Computed values

Crystal  System  Theory  Remark  Thermochemical threshold energy at 0 K [eV]
gas-phase reaction e + CH$_2$ClI → CH$_2$I + Cl⁺ + 2e  -  CCSD(T)//ωB97X-D3(BJ)  -  16.21
the gas-phase dissociative electron attachment e⁻ + MoCl4(PMe3)2 → MoCl3(PMe3)2⁻ + Cl  -  ωB97M-V//ωB97X-D3(BJ)  not checked against measurements  1.39
the gas-phase dissociative electron attachment e⁻ + WSF2 → WF2 + S⁻  -  PBE0-D3(BJ)//ωB97X-D3(BJ)  not checked against measurements; a ground state's spin is unsure  3.35
the gas-phase dissociative ionization e⁻ + WOS → WS + O⁺ + 2 e⁻  -  B2GP-PLYP-D3(BJ)//ωB97X-D3(BJ)  not checked against measurements; a ground state's spin is unsure; spin-contaminated  20.86
gas-phase dissociative ionization e⁻ + MoCl4(PMe3)2 → MoCl3(PMe3)2 + Cl⁺ + 2 e⁻  -  ωB97M-V//ωB97X-D3(BJ)  not checked against measurements  16.13
the gas-phase dissociative ionization e⁻ + ReO3(NH2) → ReO2(NH2) + O⁺ + 2 e⁻  -  ωB97M-V//ωB97X-D3(BJ)  not checked against measurements  19.37
reaction SnBrI$_2$(g) + e⁻ → SnI$_2$⁻(g) + Br(g)  -  ωB97M-V//ωB97X-D3(BJ)  not checked against measurements  -0.40
gas-phase electron-impact dissociative ionization SnO + e⁻ → Sn⁺ + O + 2e⁻  -  ωB97M-V//ωB97X-D3(BJ)  not checked against measurements  12.28
gas-phase dissociative ionization e⁻ + [Cu(iPr-amd)]2 → Cu(iPr-amd)⁺ + Cu(iPr-amd) + 2 e⁻  iPr-amd: N,N'-diisopropylacetamidinato  r²SCAN-D4//ωB97X-D3(BJ)  not checked against measurements  11.27
electron-induced dipolar dissociation of gaseous GeH(NH$_2$)$_3$ into H⁻ and Ge(NH$_2$)$_3$⁺  -  PBE0-D3(BJ)//ωB97X-D3(BJ)  not checked against measurements  8.77
gas-phase ion-pair formation e⁻ + La(iPrCp)3 → La(iPrCp)2⁺ (rearranged) + iPrCp⁻ + e⁻  -  r²SCAN-D4//ωB97X-D3(BJ)  not checked against measurements  6.60
gas-phase dissociative ionization e⁻ + Ru(allyl)I → Ru(allyl)⁺ + I + 2 e⁻  -  CCSD(T)//ωB97X-D3(BJ)  not checked against measurements  9.60
the gas-phase dissociative ionization e⁻ + Nb(OEt)5 → Nb(OEt)4⁺ + OEt + 2 e⁻  -  r²SCAN-D4//ωB97X-D3(BJ)  not checked against measurements; a structure keeps a stray imaginary mode  8.51
gas-phase dissociative ionization e⁻ + Sc(OMe) → Sc + OCH3⁺ (rearranged) + 2 e⁻  -  ωB97M-V//ωB97X-D3(BJ)  not checked against measurements; unsure, as CCSD(T) disagrees  11.52
electron-induced dipolar dissociation of gaseous SbFCl into Cl⁻ and SbF⁺  -  r²SCAN-D4//ωB97X-D3(BJ)  not checked against measurements  8.56
gas-phase reaction e + TiCl$_3$(NH$_2$) → TiCl$_2$(NH$_2$) + Cl⁺ + 2e  -  PBE0-D3(BJ)//ωB97X-D3(BJ)  not checked against measurements  16.92
the gas-phase ion-pair formation e⁻ + H2CN → CH2⁻ + N⁺ + e⁻  parent molecule: methaniminyl radical  r²SCAN-D4//ωB97X-D3(BJ)  not checked against measurements  20.50
the gas-phase dissociative ionization e⁻ + InH2F → InHF + H⁺ + 2 e⁻  -  CCSD(T)//ωB97X-D3(BJ)  not checked against measurements  16.54
gas-phase dissociative ionization e⁻ + GaCl(NMe2)2 → GaCl(NMe2) + NMe2⁺ + 2 e⁻  -  ωB97M-V//ωB97X-D3(BJ)  not checked against measurements; a ground state's spin is unsure; the ion is taken intact, though it has a lower isomer  11.92
gas-phase dissociative ionization e⁻ + MgCp(NHMe) → Mg(NHMe) + Cp⁺ + 2 e⁻  -  r²SCAN-D4//ωB97X-D3(BJ)  not checked against measurements  11.60
reaction GaHFCl(g) + e⁻ → GaHCl⁺(g) + F(g) + 2e⁻  -  ωB97M-V//ωB97X-D3(BJ)  not checked against measurements  12.91
gas-phase dissociative ionization e⁻ + BMe2(OiPr) → BMe(OiPr) + CH3⁺ + 2 e⁻  -  r²SCAN-D4//ωB97X-D3(BJ)  not checked against measurements  14.16
electron-induced dipolar dissociation (DD) of an isolated Rh(NH$_3$) molecule into [NH$_3$]⁺ and Rh⁻  -  CCSD(T)//ωB97X-D3(BJ)  not checked against measurements; spin-contaminated; an atom's spin-orbit lowering may be too small  9.83
the gas-phase ion-pair formation e⁻ + ZnEt(OiPr) → Zn(OiPr)⁻ + C2H5⁺ + e⁻  -  PBE0-D3(BJ)//ωB97X-D3(BJ)  not checked against measurements  9.35